Simulation summary

oxygen at an interstitial site near the junction of orthorhombic-phase HfO2(100) and amorphous SiO2, 1.2 Å from interface 1 in a-SiO2, bonded to 2 O for q = +2 and to 1 Hf + 1 Si for q = -2 by TASK (remark: one site in one model; shallow levels aren't counted; includes a wider rearrangement of the stack; the defect moves or rebonds away from this site; its depth differs with its charge) => lowest-energy charge state with the Fermi level at the valence-band maximum of orthorhombic HfO2 1 e, equilibrium defect charge state for E_F at the orthorhombic HfO2 CBM -2 e